Calculated properties

DFT (r2SCAN) gives a Zn atom (bonded to 4 O; 3.87 Å from the defect) at an O vacancy (charge +2; the missing O was bonded to 4 Zn; nearest metals Zn at 2.4 Å, Zn at 2.5 Å, Zn at 2.7 Å, Zn at 2.8 Å and Zn at 3.2 Å) in amorphous GaZnO_x (Ga/Zn = 1/2) (remark: not checked against measurements; a learned potential made the glass; without the cell's charged background, about 0.2 eV higher per unit of positive charge; with the core hole its sign may differ) an initial-state ΔBE(Zn 1s) vs. the Zn mean in the defect-free film of 0.15 eV and a Zn 1s BE shift (initial state only, same atom, defective minus pristine) of 0.14 eV.
DFT (r2SCAN) gives a Zn atom (bonded to 4 O; 2.75 Å from the defect) at an O vacancy holding two H (charge +2; as one H on metal and a hydroxyl; the missing O was bonded to 2 In and 1 Ga; nearest metals Ga at 1.8 Å, In at 2.3 Å, In at 2.4 Å, Zn at 3.4 Å and Zn at 3.7 Å) in In-Ga-Zn oxide (amorphous, 5:1:6 metal atomic ratio) (remark: not checked against measurements; a learned potential made the glass; without the cell's charged background, about 0.2 eV higher per unit of positive charge; with the core hole its sign may differ) an initial-state ΔBE(Zn 1s) vs. the Zn mean in the defect-free film of -0.14 eV and a Zn 1s BE shift (initial state only, same atom, defective minus pristine) of -0.23 eV.